Simulation summary

| compound | symmetry | case | theory | remark | result |
|---|---|---|---|---|---|
| potassium sodium chromium oxide (KNa2CrO4) | No. 121 | (100) facet, 5.7 Å thick film | HISS | - | IP 6.3 eV |
| BaCaO2 | Pnma | (010) surface, 7.3 Å film | rigid-ion Morse (force field) | - | surface energy γ 1.1 J/m² |
| MoSi3C4 | No. 1 | point defect V_C× (site 1 of 4), supercell size: 32 atoms, reference: pure elements | DFT (r2SCAN) | - | defect formation energy 3.2 eV |
| beryllium zinc sulfide (BeZnS2) | - | (11-20)-cut slab, ~7 Å thick ({110} of the parent cubic lattice), outermost S replaced by O | hybrid DFT (HSE06) | - | calculated E_g^dir 3.841 eV |
| gallium aluminum nitride (GaAl5N6) | No. 38 | point defect V_Al× (site 4 of 5), simulation box of 48 atoms | DFT (r2SCAN) | - | calculated max. energy gap near E_F 3.403 eV; calculated energy gap between occupied and unoccupied states 0.000 eV |
| Zn2NF | Fddd | - | hybrid DFT (HSE06) | - | unit-cell edge length a 5.872 Å; unit cell dimension b 5.871 Å; c lattice constant 10.41 Å; mass density 6.060 g/cc; mean nearest-neighbour distance 2.120 Å; average distance between F and its 4 nearest neighbours 2.133 Å |
| sodium silver indium telluride (NaAgIn2Te4) | No. 82 | - | DFT (PBEsol) | - | calculated max. energy gap near E_F 0.589 eV; calculated energy gap between occupied and unoccupied states 0.589 eV |
| Cd6Se4TeS | No. 21 | - | DFT (r2SCAN) | - | mass density 5.437 g/cc; mean nearest-neighbour distance 2.631 Å; unit-cell edge length a 6.168 Å; unit cell dimension b 18.47 Å; c lattice constant 6.165 Å; average distance between Te and its 4 nearest neighbours 2.802 Å |
| Co-Pt-Ni compound Co2Pt2Ni7 | No. 12 | (110) facet, 9.7 Å thick film | hybrid DFT (HSE06) | - | electron work function 4.2 eV |
| ordered Ga0.375Al0.625P | No. 160 | point defect V_Ga× (site 3 of 3), simulation box of 48 atoms | PBEsol+SOC | doubtful: the moment doesn't fit the electron count, so bands are partly filled on this k-mesh | total spin moment m_s of the cell 0.750 μ_B; highest spin magnetic moment among all atomic sites 0.220 μ_B; maximum absolute local orbital moment 0.001 μ_B |
| lanthanum carbide (LaC8) | No. 191 | (10-11) facet, 9.5 Å thick film | HISS+SOC | - | electronic DOS in a window of about ±0.2 eV centered on the Fermi energy 0.187 states/eV per atom |
| yttrium manganese palladium silicide (YMnPdSi2) | No. 119 | (100) facet, 6.0 Å thick film | DFT (PBEsol) | - | electron work function 4.2 eV |
| WMo3Se4Te4 | No. 8 | - | PET-OMat-S+D3(BJ) (machine-learned potential) | - | bulk modulus 55 GPa |
| Hf-Rh-Cu-Al compound Hf3RhCu2Al3 | No. 157 | point defect Fe_Rh, 1-in-6 replacement | mBEEF | doubtful: it includes the strain energy of another functional's geometry | ΔE_sub 2.1 eV |
| Ta-Pt-Al compound TaPtAl | No. 216 | (110) facet, 19.1 Å thick film | DFT (r2SCAN) | - | mean nearest-neighbour distance 2.576 Å; geometric slab thickness excluding atomic radii 17.03 Å; shortest interatomic contact 2.461 Å |
| barium scandium phosphide (BaScP) | No. 129 | - | DFT (PBEsol) | - | bulk modulus 26 GPa |
| titanium molybdenum carbide (Ti3MoC3) | No. 63 | - | DFT (PBEsol) | - | Debye temperature Θ_D from the average sound velocity 749.8 K |
| Sn5Ge2Si5 | P1 | Ga substituting for Sn (site 1 of 5), 1 in 10 | revTPSS | doubtful: it includes the strain energy of another functional's geometry | ΔE_sub -0.2 eV |
| Ta-Ir compound TaIr | No. 51 | (001) facet, 9.6 Å thick film | DFT (r2SCAN) | - | mean nearest-neighbour distance 2.707 Å; geometric slab thickness excluding atomic radii 7.551 Å; shortest interatomic contact 2.681 Å |
| L10 NiPt | P4/mmm | Ag substituting for Ni, 25% Ag | r²SCAN+SOC | - | electronic DOS in a window of about ±0.4 eV centered on the Fermi energy 1.038 states/eV per atom; total spin moment m_s of the cell 3.679 μ_B; highest spin magnetic moment among all atomic sites 0.940 μ_B; maximum absolute local orbital moment 0.063 μ_B |
| Sr8BiSb2AsBr4 | Pm | - | MACE-MPA-0 (machine-learned potential) | - | Hill shear modulus 11.28 GPa; VRH Young's modulus 28.45 GPa; maximum zone-centre phonon frequency ω_max of the modelled cell 160.4 cm⁻¹; energy relative to the composition-weighted average of Sr4SbAsBr2 and Sr4BiSbBr2 in their P21/m forms 4.394 meV atom⁻¹; VRH Poisson's ratio 0.261; polycrystalline longitudinal elastic wave velocity v_l 2.846 km s⁻¹ |
| BeZn2Se2Te | No. 156 | point defect V_Te×, simulation box of 24 atoms | hybrid DFT (HSE06) | - | calculated max. energy gap near E_F 2.227 eV; calculated energy gap between occupied and unoccupied states 2.227 eV |
| barium gallium oxide (BaGa4O7) | No. 176 | - | hybrid DFT (HSE06) | - | C44 64.39 GPa; VRH Poisson's ratio 0.295; polycrystalline longitudinal elastic wave velocity v_l 6.513 km s⁻¹; polycrystalline transverse sound velocity 3.510 km s⁻¹; Debye temperature Θ_D from the average sound velocity 499.1 K |
| Ru-Rh-Co compound Ru2RhCo3 | No. 156 | - | DFT (PBEsol) | - | polycrystalline transverse sound velocity 3.581 km s⁻¹; Debye temperature Θ_D from the average sound velocity 517.4 K |
| SiO2 | No. 141 | point defect N_O (site 1 of 3), doped with 6.25% nitrogen | DD-PBE0 | - | calculated energy gap between occupied and unoccupied states 6.953 eV; total spin moment m_s of the cell 1 μ_B; highest spin magnetic moment among all atomic sites 0.636 μ_B |
| Mg6RhAg | I4/mmm | (100) surface, 6.8 Å film | hybrid DFT (HSE06) | - | calculated band-gap energy 0.0 eV |
| Y-Ru-Sn compound YRu4Sn6 | No. 121 | point defect Bi_Sn (site 1 of 2), 1-in-18 replacement | r²SCAN+D3(BJ) | - | ΔE_sub 0.3 eV |
| In6P4AsSb | P3m1 | Ge substituting for As, 1 in 4 | DFT (PBEsol) | doubtful: the moment doesn't fit the electron count, so bands are partly filled on this k-mesh | total spin moment m_s of the cell 0.552 μ_B; highest spin magnetic moment among all atomic sites 0.055 μ_B |
| (11-20)-oriented Sc2SiSe surface | No. 166 | 3.8 Å thick film | BEEF-vdW | - | EA 4.1 eV |
| (100)-oriented Rb2TiCl4Br2 surface | No. 139 | 10.7 Å thick film | HISS | - | IP 8.0 eV |
| MoFePtNi | I-4m2 | (100) surface, 5.4 Å film | BEEF-vdW | - | total magnetic moment per atom 0.7 μB/atom |
| Zr-Au-Al compound ZrAu2Al | No. 194 | (10-10) facet, 7.6 Å thick film | DFT (r2SCAN) | - | surface energy γ 1.7 J/m² |